Calculations on Ti2SiMoC4 (P3m1) with PET-OMat-S (machine-learned potential) yield a bulk modulus B of 179 GPa.
With LDA, we obtain for Cu3ZnGa2 (P4/mmm) (remark: doubtful: it includes the strain energy of another functional's geometry) a ΔEf of -0.1 eV atom⁻¹.
Calculations on In2Al2NP3 (Pmm2) with r2SCAN+SOC yield a V/N of 20 Å3/atom.
With MACE-MPA-0 (machine-learned potential), we obtain for Sr4AuGa (P4/mmm) a ΔEf of -0.4 eV atom⁻¹.